Simulation summary

Crystal; Space group; Case; Method; Defect formation energy [eV]
rhombohedral Al5Ga2As7; R3m; point defect V_As^{×} (site 2 of 7), 42-atom simulation cell, with respect to the elemental phases; DFT (PBEsol); 3.19